compound  system  method  electronic density of states near the Fermi level (within about 0.2 eV) [states/eV per atom]  largest on-site spin moment [μB]
vanadium tin selenide VSnSe4  atomically thin sheet  DFT (PBE)  0.467  0.800